Computed values

HfTaAlC (P-6m2), (10-10) surface
functional: r²SCAN
surface formation energy: 2.09 J/m²

Sc₃Pd₄In (Im3̄m, cubic), (110) slab
functional: r²SCAN
surface formation energy: 1.12 J/m²

Sr3Pt2Cu (Pnma), (102) surface
functional: r²SCAN
surface formation energy: 0.64 J/m²

PtB (R-3m), (10-17) surface
functional: GGA-PBEsol
surface formation energy: 2.07 J/m²